First-principles data

When a surface Ga atom (bonded to 4 O, and to N of the adsorbate; 0.7 Å below the adsorbate-free surface's top heavy atom) beside intact adsorbed HfCp(NMe2)3 on InGaZnO4 (amorphous, 6.9 surface OH per nm²) (at a coverage of 0.86/nm²) is calculated with r2SCAN on r2SCAN+rVV10 geometries (remark: one small patch, and a learned potential made the glass; the surface is metastable, as it has a lower form), the ground-state QTAIM charge of Ga is 1.89 e and the final-state partial charge on Ga from Bader analysis, including the charge of the core hole is 2.26 e. When the nitrogen-vacancy pair (NAs–VAs) in zinc-blende gallium arsenide (charge state +1) is calculated with DFT (r2SCAN), the net Bader charge of one gallium atom located 3.5 Å from the centre of the defect is 0.59 e, the net Bader charge of one gallium atom located 3.9 Å from the centre of the defect is 0.44 e, the net Bader charge of one gallium atom located 4.0 Å from the centre of the defect is 0.83 e, the net Bader charge of one arsenic atom located 4.4 Å from the centre of the defect is -0.67 e, the mean Bader charge per atom for 2 As atoms lying 5.1 Å from the defect center is -0.65 e and the mean Bader charge per atom for 3 As atoms lying 5.2 Å from the defect center is -0.68 e. We ran DFT (r2SCAN) on Si on N's site in wurtzite GaN in P63mc (charge -1, atom: Ga with 3 N at 1.96 Å and 1 Si at 2.19 Å, 2.2 Å from the defect) and found that its Ga Bader charge q (ground state) is 1.08 e and its Bader charge difference Δq of Ga (defective minus pristine crystal) is -0.53 e. We ran DFT (r2SCAN) on a chlorine-on-oxygen substitution (ClO) in β-gallium oxide (charge state +1, at the O site coordinated by 3 Ga at 1.84–1.94 Å) and found that its net Bader charge of one gallium atom located 2.3 Å from the centre of the defect is 1.86 e, its mean Bader charge per atom for 2 Ga atoms lying 2.4 Å from the defect center is 1.96 e, its mean Bader charge per atom for 2 O atoms lying 2.8 Å from the defect center is -1.29 e, its mean Bader charge per atom for 3 O atoms lying 2.9 Å from the defect center is -1.30 e, its mean Bader charge per atom for 3 O atoms lying 3.0 Å from the defect center is -1.29 e and its mean Bader charge per atom for 3 O atoms lying 3.1 Å from the defect center is -1.29 e. When a Ga atom (in C2H5Ga; bonded to C, and to 2 O of the surface) of the adsorbed product of the step O-H* + O-GaEt2* → (O)2GaEt* + C2H6 (earlier: GaEt3 binds at O-H and loses Et as C2H6) on SiO2 (amorphous, 4.1 surface OH per nm²) (at a coverage of 0.69/nm²) is calculated with r2SCAN on r2SCAN+rVV10 geometries (remark: one small patch, and a learned potential made the glass; the surface is metastable, as it has a lower form; the product may have lower forms), the ground-state QTAIM charge of Ga is 1.59 e, the final-state partial charge on Ga from Bader analysis, including the charge of the core hole is 1.94 e and the core-hole-induced increase in the adsorbate's Bader electron count (overestimates CT) is 0.35. We ran r2SCAN+rVV10 on single Ga atom on free-standing graphene with a six-atom vacancy (one ring removed) whose 6 edge atoms are each terminated by one H (at its landing site) and found that its QB(Ga) is 0.47 e, its Ga magnetic moment (Hirshfeld) is 0.24 μ_B, its spin moment of the whole cell (N↑ − N↓) is 1 μ_B and its d_min(Ga–C) is 2.48 Å. When single Ga atom on Se-deficient freestanding monolayer 1T-HfSe2, one Se atom removed from the top surface (initial adsorption site, atom arriving from below) is calculated with r2SCAN+rVV10, the QB(Ga) is 0.62 e, the Ga magnetic moment (Hirshfeld) is 0.00 μ_B, the spin moment of the whole cell (N↑ − N↓) is 1 μ_B and the d_min(Ga–Se) is 2.78 Å. When a Ga atom (bonded to 3 C, and to 3 Ru of the surface) of intact adsorbed GaEt3 on clean (0001) surface of ruthenium (at a coverage of 0.99/nm²) is calculated with r2SCAN on r2SCAN+rVV10 geometries (remark: at best metastable, as a reacted form is lower), the ground-state QTAIM charge of Ga is 1.02 e, the final-state partial charge on Ga from Bader analysis, including the charge of the core hole is 1.11 e and the core-hole-induced increase in the adsorbate's Bader electron count (overestimates CT) is 0.77. When decohesion at a (111) layer of gallium atoms substituting for silicon in silicon (Si) in Fd-3m, no. 227 (Ga coverage 1.95 atoms nm⁻² or 1 per 4 primitive 1×1 cells, no net cell charge, cleavage through a 2.36 Å interlayer gap, Ga on the relaxed free surface after separation) is calculated with DFT (r2SCAN), the net Bader charge of gallium is 0.18 e, the d_min(Ga-Si) is 2.334 Å and the vertical position of Ga with respect to the outermost host atom (positive outward) is -0.25 Å. We ran DFT (r2SCAN) on Y on Ga's site in CuAu-I ordered InGaAs2 in P-4m2 (In and Ga in alternate (001) planes (the real alloy is mostly random), charge 0, atom: Ga with 4 As at 2.43 to 2.49 Å, 4.3 Å from the defect) and found that its Ga Bader charge q (ground state) is 0.68 e and its Bader charge difference Δq of Ga (defective minus pristine crystal) is 0.00 e.